Computed values

Formula	Symmetry	Functional	Remark	Formation energy [eV/atom]	lab value
PdMn2Zr3	No. 123	BLYP	-	-0.35	-
PtRhZr	No. 194	OFR2	-	-0.89	-
Nb2N	No. 194	SevenNet-0 (machine-learned potential)	-	-0.52	Nb2N (phase not stated): formation enthalpy -252.7 kJ/mol (298 K)
CuAl2-type In2Ag	-	DFT (LDA)	doubtful: it includes the strain energy of another functional's geometry	-0.04	-
AlTaTi2	No. 225	rVV10	-	-0.17	-
ZnIn2MgF6	No. 225	hybrid DFT (HSE06)	-	-2.46	-
Al3Ag2Sc	No. 191	DFT (LDA)	doubtful: it includes the strain energy of another functional's geometry	-0.26	-
InGa2PSb2	Cm	DFT (r2SCAN)	-	-0.26	-
Co2Ge2Si	No. 164	DFT (PBEsol)	-	-0.30	-
Sc3In2P3N2	No. 12	DFT (r2SCAN)	-	-0.90	-
AgCN	No. 183	r2SCAN+D3(BJ)	doubtful: it relaxed to a cell whose proportions differ from the given one's by over 8%	0.46	AgCN (R3m): formation enthalpy 33.8 kcal/mol, or 0.489 eV/atom (298 K)
ZnBaPH	No. 156	AM05	-	-0.74	-
LaYSn2	P4/mmm	PET-OMat-S (machine-learned potential)	-	-0.69	-
Pd3Pt4Si	No. 139	DFT (LDA)	doubtful: it includes the strain energy of another functional's geometry	-0.24	-
Ag5Sc	No. 123	DFT (LDA)	-	-0.12	-
Cd5S2Te3	No. 44	PBEsol+D3	-	-0.42	-
Cd2Al3ZnCa3	No. 189	optB88-vdW	doubtful: it includes the strain energy of another functional's geometry	-0.34	-
NaLiK2S2	C2	PET-OMAD-S (machine-learned potential)	-	-0.99	-
ZnNiCoSi	No. 216	DFT (LDA)	doubtful: it includes the strain energy of another functional's geometry	-0.42	-
Au2In3Sn	R3m	DFT (r2SCAN)	-	-0.25	-
Ga2CuTa	No. 123	BLYP	-	-0.02	-
BaInSiH	P3m1	vdW-DF-C09	-	-0.49	-
TaCaO3	No. 74	DFT (PBEsol)	-	-2.90	-
AlYAg	No. 194	DFT (r2SCAN)	-	-0.44	-